Relaxed structures from a DFT study of Bi on Si's site next to Zn on Si's site in Si (Fd-3m)

They can include metastable forms and reference structures, such as a clean host or a free molecule. Learned potentials proposed many of the starting structures, and made any amorphous part.

A periodic cell (BiSi254Zn, net moment 1 μB), relaxed in HSE06:
256
Lattice="-10.8781 10.8781 10.8781 10.8781 -10.8781 10.8781 10.8781 10.8781 -10.8781" pbc="T T T"
Si 10.878 8.159 -8.161
Si 9.517 6.801 -6.8
Si 12.234 9.519 -6.803
Si 9.505 12.237 -6.814
Si 6.799 14.951 -6.795
Si 10.857 10.879 -5.462
Si 5.441 5.445 -5.435
Si 8.149 8.158 -5.448
Si 13.594 8.156 -5.446
Si 5.439 10.876 -5.44
Si 8.158 13.593 -5.438
Si 5.442 16.287 -5.408
Si 4.081 4.092 -4.07
Si 9.519 4.079 -4.078
Si 6.797 6.803 -4.077
Si 12.235 6.797 -4.086
Si 4.079 9.517 -4.081
Si 9.502 9.52 -4.097
Si 6.798 12.235 -4.078
Si 4.079 14.938 -4.06
Si 5.437 2.72 -2.72
Si 16.317 2.718 -2.72
Si 2.718 5.447 -2.713
Si 8.154 5.437 -2.721
Si 13.591 5.413 -2.743
Si 5.438 8.161 -2.718
Si 10.852 8.154 -2.744
Si 2.72 10.877 -2.721
Si 8.158 10.877 -2.72
Si 5.441 13.586 -2.708
Si 2.722 16.315 -2.717
Si 4.079 1.36 -1.36
Si 9.517 1.357 -1.359
Si 14.961 1.359 -1.357
Si 20.395 1.359 -1.359
Si 1.363 4.078 -1.36
Si 6.796 4.077 -1.36
Si 12.234 4.073 -1.361
Si 4.08 6.803 -1.357
Si 9.511 6.796 -1.363
Si 14.951 6.763 -1.388
Si 1.361 9.521 -1.359
Si 6.798 9.52 -1.36
Si 12.203 9.522 -1.399
Si 4.078 12.233 -1.355
Si 1.362 14.96 -1.358
Si 6.799 14.955 -1.357
Si 13.463 8.033 -0.097
Si -0.001 -0.001 0
Si 5.439 0.001 -0.001
Si 10.879 -0.002 0
Si 16.315 -0.002 0.002
Si 2.721 2.718 0.001
Si 8.147 2.708 -0.002
Si 13.596 2.716 -0.001
Si 0.007 5.434 0.003
Si 5.438 5.439 -0.001
Si 10.846 5.409 -0.003
Si 16.313 5.434 0.004
Si 2.72 8.161 0
Si 8.155 8.157 -0.002
Si 0.003 10.882 0
Si 5.439 10.879 0
Si 10.872 10.874 0
Si 2.72 13.597 0
Si 0.028 16.345 -0.001
Si 4.084 -1.355 1.36
Si 9.52 -1.361 1.36
Si 1.364 1.354 1.358
Si 6.794 1.354 1.361
Si 12.237 1.358 1.36
Si 17.673 1.359 1.356
Si -1.346 4.064 1.357
Si 4.08 4.079 1.359
Si 9.498 4.06 1.36
Si 14.955 4.071 1.361
Si 1.364 6.798 1.36
Si 6.797 6.799 1.358
Si 12.188 6.751 1.37
Si -1.347 9.525 1.371
Si 4.079 9.523 1.354
Si 9.51 9.519 1.359
Si 1.361 12.241 1.362
Si 6.799 12.238 1.36
Si -1.317 15 1.359
Si 4.08 14.957 1.359
Si 1.377 17.695 1.36
Si 5.439 -2.717 2.719
Si 2.722 -0.001 2.719
Si 8.16 -0.002 2.719
Si 13.601 -0.001 2.716
Si 19.028 -0.003 2.71
Si 0.007 2.711 2.717
Si 5.439 2.719 2.719
Si 10.876 2.717 2.718
Si 16.318 2.716 2.721
Si -2.696 5.413 2.726
Si 2.722 5.44 2.717
Si 8.155 5.437 2.717
Si 13.596 5.429 2.721
Si 0.007 8.156 2.723
Si 5.44 8.169 2.709
Si 10.864 8.158 2.72
Si 2.72 10.877 2.717
Si 8.156 10.88 2.722
Si 0.004 13.602 2.722
Si 5.438 13.596 2.718
Si -2.716 16.319 2.72
Si 2.722 16.318 2.717
Si -2.676 10.888 2.755
Si 9.517 -4.076 4.081
Si 6.797 -1.357 4.078
Si 12.244 -1.362 4.072
Si 17.67 -1.361 4.072
Si 4.077 1.362 4.078
Si 9.518 1.36 4.077
Si 14.957 1.358 4.08
Si 1.36 4.079 4.074
Si 6.797 4.082 4.076
Si 12.234 4.075 4.083
Si -1.354 6.797 4.082
Si 4.079 6.817 4.061
Si 9.512 6.795 4.083
Si 14.947 6.752 4.129
Si -4.04 9.521 4.114
Si 1.364 9.519 4.083
Si 6.798 9.518 4.08
Si 12.198 9.507 4.119
Si -1.329 12.238 4.109
Si 4.081 12.232 4.075
Si -4.079 14.962 4.085
Si 1.364 14.957 4.079
Si 10.877 -5.436 5.44
Si 8.155 -2.713 5.442
Si 13.598 -2.722 5.437
Si 5.439 0.004 5.436
Si 10.891 0.005 5.426
Si 2.717 2.724 5.435
Si 8.158 2.721 5.436
Si 13.599 2.717 5.441
Si 0.004 5.437 5.441
Si 10.876 5.438 5.441
Si 5.44 5.467 5.411
Si 2.722 8.159 5.439
Si 8.155 8.159 5.443
Si -5.439 10.874 5.444
Si 5.439 10.877 5.44
Si -2.717 13.598 5.44
Si 2.721 13.589 5.432
Si -0.002 16.315 5.435
Si 5.436 16.313 5.432
Si -2.696 8.154 5.465
Si 0.023 10.879 5.46
Si 10.852 10.882 5.464
Si 9.517 -6.796 6.8
Si 6.795 -4.084 6.792
Si 12.236 -4.076 6.8
Si 4.068 -1.353 6.786
Si 9.536 -1.355 6.781
Si 1.329 1.36 6.767
Si 6.787 1.374 6.795
Si 12.24 1.36 6.799
Si -1.362 4.079 6.798
Si 4.079 4.122 6.756
Si 9.516 4.078 6.801
Si -4.077 6.796 6.806
Si 1.361 6.801 6.8
Si 6.798 6.797 6.799
Si 12.234 6.796 6.805
Si -6.799 9.519 6.806
Si -1.343 9.52 6.815
Si 4.082 9.517 6.8
Si 9.502 9.517 6.815
Si -4.078 12.239 6.799
Si 1.375 12.237 6.812
Si 6.798 12.237 6.8
Si 4.081 14.943 6.785
Si 5.419 -2.72 8.148
Si 2.684 0.01 8.115
Si 8.179 0.021 8.137
Si 5.412 2.767 8.111
Si 10.876 -8.156 8.161
Si 8.154 -5.434 8.163
Si 10.875 -2.713 8.162
Si -0.002 2.72 8.155
Si 10.881 2.721 8.159
Si -2.719 5.437 8.163
Si 2.719 5.441 8.155
Si 8.153 5.433 8.164
Si -5.437 8.157 8.162
Si 0.008 8.158 8.168
Si 5.438 8.156 8.16
Si 10.874 8.159 8.162
Si -8.162 10.88 8.161
Si -2.719 10.877 8.159
Si 2.728 10.875 8.167
Si 8.148 10.878 8.169
Si -0.001 13.593 8.158
Si 6.888 -1.43 9.43
Si 4.031 1.406 9.397
Si 6.798 -6.8 9.519
Si 9.526 -4.085 9.522
Si -1.361 1.361 9.517
Si 9.522 1.374 9.529
Si 1.353 4.085 9.518
Si 6.796 4.066 9.52
Si -6.798 6.799 9.52
Si -1.362 6.803 9.519
Si 4.08 6.795 9.519
Si 9.517 6.797 9.518
Si -9.519 9.518 9.519
Si -4.08 9.52 9.519
Si 1.366 9.517 9.525
Si 6.793 9.515 9.524
Zn 5.68 0.33 10.637
Si 8.159 -8.16 10.878
Si 8.17 -2.721 10.898
Si -2.72 2.72 10.88
Si 2.726 2.718 10.852
Si 8.206 2.767 10.905
Si -5.439 5.439 10.879
Si -0.005 5.445 10.876
Si 5.442 5.435 10.874
Si -8.148 8.169 10.877
Si -2.721 8.161 10.879
Si 2.722 8.155 10.881
Si 8.157 8.156 10.879
Bi 4.185 -1.288 12.132
Si 6.827 -4.116 12.244
Si 1.34 1.388 12.224
Si -1.37 4.092 12.236
Si 4.089 4.062 12.227
Si -4.083 6.803 12.237
Si 1.362 6.793 12.238
Si 6.798 6.795 12.237
Si 4.079 9.515 12.238
Si 9.516 9.517 12.235
Si 6.921 1.406 12.286
Si -0.015 2.737 13.596
Si 5.464 2.718 13.591
Si -2.726 5.447 13.599
Si 2.727 5.428 13.59
Si 0.002 8.156 13.597
Si 5.436 8.155 13.595
Si 5.536 -2.846 13.732
Si 2.604 0.091 13.713
Si -1.362 1.363 14.958
Si 4.093 1.388 14.977
Si -4.079 4.078 14.954
Si 1.361 4.082 14.956
Si -6.799 6.798 14.953
Si 4.079 6.793 14.954
Si 2.718 -2.72 16.331
Si -2.722 2.722 16.319
Si 2.721 2.737 16.332
Si 1.359 1.363 17.679

A periodic cell (BiSi254Zn, charge -1), relaxed in HSE06:
256
Lattice="-10.8781 10.8781 10.8781 10.8781 -10.8781 10.8781 10.8781 10.8781 -10.8781" pbc="T T T"
Si 10.881 8.161 -8.158
Si 9.517 6.8 -6.801
Si 9.51 12.237 -6.81
Si 10.865 10.882 -5.455
Si 5.443 5.455 -5.426
Si 8.151 8.16 -5.447
Si 5.439 10.877 -5.439
Si 5.441 16.29 -5.412
Si 4.082 4.096 -4.067
Si 9.518 4.079 -4.08
Si 6.797 6.81 -4.071
Si 12.238 6.799 -4.084
Si 4.078 9.519 -4.079
Si 9.506 9.521 -4.096
Si 6.799 12.236 -4.078
Si 4.079 14.94 -4.062
Si 5.439 2.72 -2.721
Si 16.317 2.721 -2.72
Si 2.721 5.447 -2.712
Si 8.156 5.439 -2.72
Si 13.598 5.42 -2.74
Si 5.438 8.166 -2.714
Si 10.858 8.159 -2.74
Si 8.16 10.878 -2.72
Si 5.44 13.587 -2.709
Si 2.719 16.314 -2.717
Si 14.961 1.36 -1.358
Si 1.371 4.071 -1.359
Si 6.797 4.078 -1.36
Si 12.236 4.076 -1.363
Si 4.079 6.805 -1.354
Si 9.515 6.798 -1.363
Si 14.964 6.775 -1.398
Si 6.799 9.522 -1.358
Si 12.214 9.525 -1.398
Si 4.076 12.233 -1.355
Si 13.48 8.042 -0.094
Si 0 0 0.001
Si 5.439 0.001 0
Si 10.878 -0.001 0
Si 16.317 0 0
Si 2.726 2.714 0.001
Si 8.148 2.709 -0.001
Si 13.596 2.718 -0.001
Si 0.016 5.426 -0.004
Si 5.438 5.439 0
Si 10.851 5.412 -0.002
Si 2.716 8.163 0
Si 8.157 8.157 -0.001
Si 5.438 10.879 -0.001
Si 2.716 13.598 0.001
Si 0.024 16.341 0.001
Si 4.084 -1.355 1.362
Si 9.518 -1.359 1.361
Si 1.366 1.354 1.36
Si 6.794 1.355 1.363
Si 12.237 1.359 1.359
Si 17.675 1.36 1.356
Si -1.344 4.067 1.357
Si 4.08 4.079 1.361
Si 9.501 4.062 1.359
Si 14.959 4.075 1.358
Si 1.359 6.799 1.359
Si 6.798 6.799 1.36
Si 12.197 6.758 1.364
Si 4.077 9.523 1.355
Si 9.514 9.52 1.358
Si 1.354 12.238 1.358
Si 6.799 12.236 1.356
Si -1.328 14.99 1.352
Si 4.078 14.957 1.358
Si 1.375 17.693 1.359
Si -1.36 20.395 1.358
Si 5.438 -2.716 2.723
Si 2.723 0 2.723
Si 8.158 -0.001 2.722
Si 13.607 0 2.709
Si 19.031 -0.001 2.712
Si 0.007 2.712 2.718
Si 5.438 2.719 2.722
Si 10.874 2.717 2.72
Si 16.318 2.718 2.721
Si -2.7 5.42 2.719
Si 2.719 5.442 2.717
Si 8.155 5.436 2.72
Si 13.597 5.431 2.719
Si -0.004 8.164 2.714
Si 5.438 8.169 2.709
Si 10.869 8.159 2.719
Si -2.701 10.902 2.729
Si 2.716 10.878 2.715
Si 8.157 10.879 2.721
Si -0.001 13.602 2.719
Si 5.438 13.592 2.712
Si -2.716 16.317 2.72
Si 2.722 16.32 2.72
Si 4.079 -4.079 4.08
Si 9.517 -4.077 4.077
Si 14.957 -4.08 4.079
Si 1.36 -1.36 4.08
Si 6.799 -1.358 4.084
Si 12.253 -1.36 4.063
Si 17.671 -1.36 4.073
Si 4.08 1.36 4.084
Si 9.518 1.36 4.082
Si 14.957 1.359 4.079
Si -4.077 4.076 4.08
Si 1.362 4.078 4.078
Si 6.799 4.079 4.082
Si 12.235 4.076 4.081
Si -1.355 6.799 4.079
Si 4.079 6.815 4.063
Si 9.515 6.796 4.082
Si 14.952 6.757 4.12
Si -4.042 9.525 4.103
Si 1.358 9.519 4.079
Si 6.798 9.518 4.079
Si 12.196 9.514 4.121
Si -1.342 12.233 4.096
Si 4.079 12.232 4.073
Si 6.797 14.949 4.068
Si -4.085 14.975 4.096
Si 1.361 14.956 4.077
Si 10.878 -5.436 5.439
Si 2.725 -2.714 5.443
Si 8.162 -2.72 5.439
Si 13.6 -2.72 5.436
Si 5.441 0.002 5.446
Si 10.902 -0.001 5.415
Si -2.719 2.717 5.439
Si 2.719 2.723 5.439
Si 8.151 2.712 5.447
Si 13.597 2.717 5.442
Si 0.002 5.439 5.439
Si 10.875 5.436 5.442
Si 5.438 5.463 5.415
Si 2.719 8.161 5.436
Si 8.156 8.158 5.442
Si 5.438 10.878 5.439
Si -2.718 13.6 5.436
Si 2.721 13.591 5.432
Si 0 16.317 5.436
Si 5.442 16.304 5.423
Si -2.699 8.159 5.459
Si 0.016 10.882 5.452
Si 10.85 10.88 5.467
Si 9.518 -6.798 6.799
Si 6.794 -4.096 6.781
Si 12.239 -4.077 6.8
Si 4.082 -1.357 6.807
Si 9.55 -1.352 6.766
Si 1.343 1.355 6.781
Si 6.795 1.357 6.817
Si 12.235 1.36 6.799
Si -1.36 4.079 6.799
Si 4.086 4.112 6.766
Si 9.514 4.075 6.803
Si -4.077 6.798 6.802
Si 1.362 6.8 6.8
Si 6.799 6.796 6.799
Si 12.235 6.796 6.802
Si -6.797 9.52 6.803
Si -1.344 9.521 6.811
Si 4.08 9.517 6.799
Si 9.5 9.519 6.816
Si -4.078 12.239 6.795
Si 1.371 12.237 6.807
Si 6.797 12.238 6.8
Si 4.082 14.945 6.783
Si 5.463 -2.729 8.14
Si 2.71 0.024 8.14
Si 8.188 -0.033 8.129
Si 5.406 2.749 8.129
Si 10.878 -8.158 8.161
Si 8.161 -5.436 8.156
Si 10.877 -2.72 8.154
Si 13.595 -0.001 8.158
Si 0.003 2.722 8.156
Si 10.869 2.712 8.166
Si -2.719 5.439 8.161
Si 2.719 5.439 8.154
Si 8.151 5.431 8.166
Si -5.438 8.157 8.16
Si 0.007 8.16 8.166
Si 5.438 8.156 8.159
Si 10.874 8.158 8.161
Si -8.16 10.879 8.16
Si -2.72 10.878 8.157
Si 2.726 10.877 8.164
Si 8.147 10.879 8.169
Si -0.001 13.595 8.158
Si 9.517 -9.518 9.52
Si 6.8 -6.796 9.517
Si 9.536 -4.096 9.523
Si 6.854 -1.404 9.462
Si 12.233 -1.359 9.518
Si -1.357 1.361 9.517
Si 4.035 1.416 9.462
Si 9.5 1.356 9.521
Si -4.079 4.078 9.52
Si 1.343 4.097 9.523
Si 6.795 4.061 9.522
Si 12.235 4.079 9.518
Si -6.799 6.799 9.519
Si -1.369 6.81 9.519
Si 4.08 6.794 9.518
Si 9.518 6.796 9.518
Si -9.519 9.518 9.519
Si -4.081 9.522 9.518
Si 1.366 9.518 9.524
Si 6.794 9.515 9.523
Si -6.796 12.236 9.518
Si -1.361 12.236 9.518
Zn 5.722 0.283 10.595
Si 8.158 -8.157 10.878
Si 5.437 -5.438 10.879
Si 8.177 -2.729 10.854
Si 0.001 -0.002 10.879
Si 10.871 0.002 10.876
Si -2.718 2.72 10.878
Si 2.71 2.738 10.854
Si 8.188 2.749 10.911
Si -5.44 5.439 10.879
Si 5.441 5.432 10.876
Si -0.014 5.455 10.874
Si -8.149 8.169 10.878
Si -2.726 8.166 10.879
Si 2.723 8.155 10.878
Si 8.158 8.156 10.879
Bi 4.186 -1.252 12.132
Si 6.836 -4.103 12.231
Si 9.509 -1.357 12.235
Si 1.336 1.398 12.231
Si -1.372 4.096 12.235
Si 4.082 4.071 12.235
Si -4.085 6.805 12.238
Si 1.36 6.798 12.238
Si 6.799 6.794 12.236
Si 4.084 9.516 12.233
Si 6.855 1.416 12.282
Si -0.02 2.74 13.597
Si 5.462 2.738 13.607
Si -2.727 5.447 13.596
Si 2.725 5.435 13.592
Si 0.003 8.158 13.595
Si 5.438 8.155 13.594
Si 5.533 -2.837 13.715
Si 2.601 0.095 13.715
Si -1.364 1.363 14.959
Si 4.086 1.398 14.981
Si 1.36 4.084 14.957
Si 2.719 -2.719 16.326
Si 5.437 -0.002 16.316
Si -2.722 2.72 16.317
Si 2.72 2.74 16.337
Si 1.358 1.363 17.68

A periodic cell (BiSi254Zn, net moment 1 μB), relaxed in DD-r2SCAN (8.5% exact exchange):
256
Lattice="-10.8755 10.8755 10.8755 10.8755 -10.8755 10.8755 10.8755 10.8755 -10.8755" pbc="T T T"
Si 10.875 8.158 -8.159
Si 9.514 6.799 -6.799
Si 12.231 9.517 -6.801
Si 9.504 12.234 -6.811
Si 6.798 14.948 -6.793
Si 10.856 10.876 -5.459
Si 5.439 5.443 -5.434
Si 8.147 8.157 -5.447
Si 13.591 8.156 -5.444
Si 5.437 10.874 -5.439
Si 8.156 13.59 -5.437
Si 5.44 16.284 -5.407
Si 4.08 4.092 -4.068
Si 9.516 4.079 -4.077
Si 6.796 6.801 -4.077
Si 12.232 6.796 -4.085
Si 4.078 9.515 -4.08
Si 9.5 9.518 -4.096
Si 6.796 12.233 -4.077
Si 4.078 14.935 -4.059
Si 5.436 2.72 -2.719
Si 16.313 2.719 -2.719
Si 2.717 5.446 -2.712
Si 8.152 5.436 -2.72
Si 13.588 5.414 -2.742
Si 5.437 8.159 -2.718
Si 10.849 8.153 -2.743
Si 2.719 10.875 -2.72
Si 8.155 10.875 -2.72
Si 5.439 13.583 -2.708
Si 2.721 16.312 -2.716
Si 4.078 1.361 -1.359
Si 9.515 1.357 -1.358
Si 14.957 1.359 -1.356
Si 20.39 1.359 -1.358
Si 1.362 4.078 -1.359
Si 6.794 4.077 -1.359
Si 12.231 4.073 -1.36
Si 4.079 6.802 -1.356
Si 9.509 6.795 -1.362
Si 14.949 6.765 -1.388
Si 1.36 9.519 -1.358
Si 6.796 9.518 -1.36
Si 12.201 9.52 -1.399
Si 4.077 12.23 -1.355
Si 1.362 14.957 -1.358
Si 13.46 8.032 -0.097
Si -0.001 0 0
Si 5.437 0.001 0
Si 10.876 -0.001 0
Si 16.31 -0.001 0.002
Si 2.72 2.718 0.001
Si 8.145 2.708 -0.002
Si 13.593 2.716 -0.001
Si 0.005 5.435 0.003
Si 5.437 5.438 0
Si 10.844 5.409 -0.003
Si 16.309 5.435 0.004
Si 2.719 8.16 0
Si 8.153 8.156 -0.002
Si 0.002 10.88 0
Si 5.438 10.876 0
Si 10.869 10.872 0
Si 2.719 13.595 0
Si 0.026 16.339 0
Si 4.082 -1.354 1.36
Si 9.517 -1.36 1.359
Si 1.363 1.355 1.358
Si 6.792 1.355 1.361
Si 12.234 1.358 1.359
Si 17.669 1.359 1.356
Si -1.346 4.065 1.357
Si 4.079 4.079 1.359
Si 9.496 4.06 1.36
Si 14.952 4.072 1.361
Si 1.363 6.798 1.36
Si 6.795 6.798 1.358
Si 12.186 6.752 1.369
Si -1.349 9.523 1.369
Si 4.078 9.521 1.355
Si 9.508 9.517 1.359
Si 1.36 12.238 1.361
Si 6.797 12.236 1.36
Si -1.32 14.992 1.358
Si 4.078 14.954 1.358
Si 1.375 17.689 1.359
Si 5.437 -2.716 2.719
Si 2.721 -0.001 2.719
Si 8.158 -0.001 2.718
Si 13.598 0 2.715
Si 19.024 -0.002 2.711
Si 0.006 2.711 2.717
Si 5.437 2.719 2.718
Si 10.874 2.717 2.717
Si 16.314 2.716 2.72
Si -2.696 5.414 2.725
Si 2.72 5.439 2.717
Si 8.153 5.436 2.716
Si 13.593 5.429 2.72
Si 0.006 8.156 2.722
Si 5.438 8.167 2.709
Si 10.861 8.156 2.72
Si -2.681 10.888 2.75
Si 2.719 10.875 2.717
Si 8.153 10.878 2.722
Si 0.003 13.599 2.721
Si 5.436 13.594 2.718
Si -2.716 16.314 2.719
Si 2.721 16.315 2.717
Si 9.514 -4.075 4.079
Si 6.796 -1.356 4.077
Si 12.242 -1.361 4.071
Si 17.666 -1.36 4.072
Si 4.076 1.362 4.077
Si 9.516 1.361 4.076
Si 14.954 1.358 4.079
Si 1.359 4.079 4.074
Si 6.795 4.082 4.075
Si 12.231 4.075 4.082
Si -1.354 6.796 4.081
Si 4.078 6.814 4.062
Si 9.51 6.794 4.082
Si 14.944 6.752 4.127
Si -4.04 9.52 4.112
Si 1.363 9.517 4.082
Si 6.796 9.517 4.079
Si 12.193 9.505 4.12
Si -1.331 12.235 4.106
Si 4.079 12.23 4.074
Si -4.078 14.957 4.083
Si 1.363 14.954 4.078
Si 10.874 -5.434 5.439
Si 8.154 -2.712 5.44
Si 13.595 -2.72 5.435
Si 5.438 0.004 5.435
Si 10.889 0.005 5.424
Si 2.716 2.723 5.434
Si 8.156 2.721 5.434
Si 13.596 2.717 5.439
Si 0.003 5.436 5.44
Si 10.873 5.437 5.44
Si 5.438 5.464 5.412
Si 2.721 8.158 5.438
Si 8.152 8.157 5.442
Si -5.438 10.872 5.444
Si 5.437 10.875 5.439
Si -2.716 13.595 5.439
Si 2.72 13.587 5.431
Si -0.002 16.312 5.434
Si 5.434 16.311 5.432
Si -2.695 8.154 5.463
Si 13.593 8.156 5.452
Si 0.021 10.877 5.457
Si 10.848 10.879 5.465
Si 9.514 -6.793 6.799
Si 6.793 -4.081 6.791
Si 12.234 -4.075 6.799
Si 4.068 -1.353 6.786
Si 9.535 -1.354 6.778
Si 1.331 1.359 6.768
Si 6.789 1.373 6.792
Si 12.237 1.361 6.797
Si -1.361 4.079 6.797
Si 4.079 4.117 6.757
Si 9.514 4.078 6.799
Si -4.076 6.795 6.804
Si 1.36 6.799 6.799
Si 6.796 6.796 6.798
Si 12.231 6.794 6.803
Si -6.797 9.517 6.805
Si -1.343 9.519 6.813
Si 4.08 9.515 6.799
Si 9.498 9.515 6.814
Si -4.077 12.237 6.798
Si 1.373 12.234 6.809
Si 6.796 12.235 6.799
Si 4.08 14.94 6.784
Si 5.423 -2.713 8.15
Si 2.687 0.012 8.118
Si 8.178 0.018 8.135
Si 5.413 2.762 8.112
Si 10.873 -8.154 8.16
Si 8.152 -5.431 8.161
Si 10.873 -2.712 8.159
Si -0.002 2.719 8.153
Si 10.879 2.721 8.157
Si -2.718 5.436 8.161
Si 2.719 5.439 8.153
Si 8.152 5.433 8.161
Si -5.436 8.156 8.16
Si 0.008 8.157 8.166
Si 5.437 8.154 8.158
Si 10.871 8.157 8.16
Si -8.16 10.878 8.16
Si -2.719 10.875 8.158
Si 2.727 10.874 8.164
Si 8.145 10.876 8.168
Si -0.001 13.591 8.157
Si 6.874 -1.408 9.439
Si 4.041 1.399 9.405
Si 6.796 -6.797 9.517
Si 9.522 -4.081 9.52
Si -1.361 1.361 9.514
Si 9.521 1.373 9.524
Si -4.079 4.077 9.518
Si 1.354 4.082 9.516
Si 6.796 4.066 9.517
Si -6.796 6.798 9.518
Si -1.361 6.801 9.517
Si 4.078 6.793 9.516
Si 9.515 6.796 9.517
Si -9.518 9.517 9.517
Si -4.079 9.518 9.517
Si 1.366 9.515 9.523
Si 6.791 9.513 9.522
Zn 5.673 0.314 10.64
Si 8.156 -8.157 10.876
Si 8.163 -2.713 10.89
Si -2.72 2.72 10.877
Si 2.727 2.715 10.851
Si 8.201 2.762 10.899
Si -5.438 5.438 10.876
Si -0.004 5.443 10.874
Si 5.441 5.433 10.872
Si -8.147 8.167 10.875
Si -2.721 8.159 10.876
Si 2.722 8.153 10.878
Si 8.155 8.154 10.876
Bi 4.181 -1.281 12.132
Si 6.826 -4.111 12.24
Si 1.338 1.388 12.222
Si -1.37 4.092 12.233
Si 4.088 4.062 12.225
Si -4.082 6.802 12.234
Si 1.362 6.792 12.235
Si 6.796 6.793 12.234
Si 4.078 9.514 12.235
Si 9.514 9.515 12.233
Si 6.908 1.399 12.272
Si -0.017 2.737 13.594
Si 5.462 2.715 13.586
Si -2.726 5.446 13.596
Si 2.726 5.428 13.587
Si 0.002 8.155 13.593
Si 5.435 8.153 13.591
Si 5.534 -2.843 13.729
Si 2.598 0.094 13.715
Si -1.363 1.363 14.955
Si 4.091 1.388 14.974
Si -4.079 4.078 14.951
Si 1.36 4.081 14.952
Si -6.798 6.798 14.95
Si 4.078 6.792 14.951
Si -2.722 2.722 16.316
Si 2.719 2.737 16.33
Si 1.358 1.363 17.676
